Calculated properties

crystal	symmetry	functional	result
tetragonal Cs$_3$OsCl$_7$	P4/mbm	r2SCAN+rVV10	calculated E$_g$^dir 0.46 eV; calculated SOC-corrected band gap 0.50 eV
tetragonal CrPt$_{12}$In$_3$	P4/mmm	r²SCAN	average QTAIM atomic volume of Cr 9.4 Å3; average QTAIM atomic volume of Pt 17.1 Å3; average QTAIM atomic volume of In 12.8 Å3
Fe4Ga	I4/m	r²SCAN	ω$_p$ 6.20 eV; v$_F$,rms 5.32 ×10⁵ m/s; interconnect figure of merit ρλ 9.24 ×10⁻¹⁶ Ω m²; plasma frequency along the direction where it is lowest 6.20 eV; largest intraband plasma frequency 6.21 eV; resistivity scaling figure of merit ρλ for the best axis 9.22 ×10⁻¹⁶ Ω m²
orthorhombic YZrCu	Cmcm	r²SCAN	4d-projected local density of states at the Fermi level per eV per yttrium atom 1.20; 4d-projected local density of states at the Fermi level per eV per zirconium atom 1.34; 3d-projected local density of states at the Fermi level per eV per copper atom 0.083
monoclinic TlSnBr$_5$	C2/c	r2SCAN+rVV10	number of electrons in occupied 4p states per Br atom 5.3; centroid of the occupied Br 4p PDOS (E$_{VBM}$ = 0) -1.66 eV
monoclinic Hf$_4$CS$_5$	C2/m	r²SCAN	number of electrons in occupied 5d states per Hf atom 2.8; number of electrons in occupied 2p states per C atom 3.4; occupied C 2p band centre relative to E$_F$ -3.75 eV; number of electrons in occupied 3p states per S atom 4.6; occupied S 3p band centre relative to E$_F$ -3.84 eV
monoclinic CaSbO$_2$I	P2$_1$/m	r²SCAN	number of electrons in occupied 5s states per Sb atom 1.6; centroid of the occupied Sb 5s PDOS (E$_{VBM}$ = 0) -6.70 eV; number of electrons in occupied 5p states per Sb atom 1.6; centroid of the occupied Sb 5p PDOS (E$_{VBM}$ = 0) -4.08 eV; number of electrons in occupied 2p states per O atom 5.1; centroid of the occupied O 2p PDOS (E$_{VBM}$ = 0) -3.58 eV
Nb2NiP	P21/m	r²SCAN	optical absorption per unit volume of a small spherical particle in water between 400 and 700 nm 11 μm²/μm³; optical absorption per unit volume of a small spherical particle in water between 700 and 1350 nm 4.0 μm²/μm³